| Compound | Space group | Case | Method | Optical dielectric constant | experiment |
|---|---|---|---|---|---|
| strontium azide | Fddd, No. 70 | - | HSE06+D3 | 2.81 | - |
| stibnite antimony trisulfide | - | r2SCAN+rVV10 optimized structure | r²SCAN+rVV10 with independent particles and HSE06's gap | 11.4 | electronic permittivity = 9.5 (along c, 320 K, infrared reflectance) |